First-principles data

(001) Mg<sub>2</sub>Ag<sub>2</sub>SrLi<sub>4</sub>Na<sub>3</sub>Te<sub>8</sub> surface in C2/m, no. 12 | DFT-r2SCAN | work function: 4.77 eV
Ta<sub>8</sub>KC<sub>8</sub> in I4/mmm, no. 139 | DFT-r2SCAN | bulk modulus: 194 GPa